{"formula": "Hf5Te4", "sg": "I4/m", "case": "substitutional molybdenum on the hafnium site (12-fold site), 1 out of 15", "xc": "vdW-DF3-opt2", "average DOS within approximately ±0.4 eV of the Fermi level [states/eV per atom]": 0.523}
{"formula": "CoFe2Mn2", "sg": "R-3m", "xc": "PBEsol", "elastic stiffness constant C33 [GPa]": 623.3, "elastic stiffness constant C44 [GPa]": 139.3, "polycrystalline Poisson's ratio ν (Hill average)": 0.268, "polycrystalline longitudinal elastic wave velocity v_l [km s⁻¹]": 7.588, "v_t (polycrystal) [km s⁻¹]": 4.272, "θ_D from the mean sound velocity [K]": 655.3}